Computed values

formula, symmetry, system, method, remark, result
CaB2HfO6, R-3c, -3.6% biaxial strain in the (0001) plane, PBEsol, -, static dielectric constant ε0 12.5
GeLaRhY, "Amm2, no. 38", -, PET-MAD-S 1.6 (machine-learned potential), without LO-TO splitting, top zone-centre optical mode 199 cm^-1